Calculations on CuPtSnS4 (Imma) with r²SCAN yield a nearest neighbours (Cu–S) of 2.29 Å, a nearest neighbours (Pt–S) of 2.41 Å and a nearest neighbours (Sn–S) of 2.54 Å.
With r²SCAN, we obtain for MgIrIn4 (Pmma) an absorption of a small sphere in water (400 to 700 nm) of 11 μm²/μm³ and an absorption of a small sphere in water (700 to 1350 nm) of 3.5 μm²/μm³.